Calculations on a neutral vacant Au site (Va_Au) in K2AuAgO4 (potassium gold silver oxide) in Amm2 (32-atom cell) with WC (remark: doubtful) yield a computed widest gap in the density of states around EF of 0.518 eV.